* an isolated pair of neutral Mn and Rb atoms, lowest electronic state found, the interaction energy over the bare nuclei's repulsion: scalar-relativistic r2SCAN (remark: not checked against measurements) screening function of the repulsive pair potential at 2 Å 0.000445, screening function of the repulsive pair potential at 2.2 Å 0.000287, screening function of the repulsive pair potential at 2.4 Å 0.000183, screening function of the repulsive pair potential at 2.6 Å 0.000108, screening function of the repulsive pair potential at 2.8 Å 5.71e-05, screening function of the repulsive pair potential at 3 Å 2.65e-05
* neutral Ar atom interacting with a neutral Ta atom in vacuum, lowest-energy state found, ratio of the interatomic potential to the unscreened nuclear repulsion: scalar-relativistic r2SCAN (remark: not checked against measurements; lacks spin-orbit coupling, which matters here) screening function of the repulsive pair potential at 2.8 Å 2.54e-05, screening function of the repulsive pair potential at 3 Å 1.61e-05, screening function of the repulsive pair potential at 3.25 Å 8.85e-06, screening function of the repulsive pair potential at 3.5 Å 4.3e-06
* neutral Nb atom interacting with a neutral Ir atom in vacuum, lowest-energy state found, ratio of the interatomic potential to the unscreened nuclear repulsion: scalar-relativistic r2SCAN (remark: not checked against measurements; lacks spin-orbit coupling, which matters here) screening function of the repulsive pair potential at 1.1 Å 0.00334, screening function of the repulsive pair potential at 1.2 Å 0.00217, screening function of the repulsive pair potential at 1.3 Å 0.00137, screening function of the repulsive pair potential at 1.4 Å 0.000807, screening function of the repulsive pair potential at 1.5 Å 0.000424, screening function of the repulsive pair potential at 1.6 Å 0.000165
* neutral O atom interacting with a neutral Te atom in vacuum, lowest-energy state found, ratio of the interatomic potential to the unscreened nuclear repulsion: scalar-relativistic r2SCAN (remark: not checked against measurements) screening function of the repulsive pair potential at 0.5 Å 0.0707, screening function of the repulsive pair potential at 0.6 Å 0.0477, screening function of the repulsive pair potential at 0.7 Å 0.0331, screening function of the repulsive pair potential at 0.8 Å 0.0236, screening function of the repulsive pair potential at 0.9 Å 0.0170, screening function of the repulsive pair potential at 1 Å 0.0114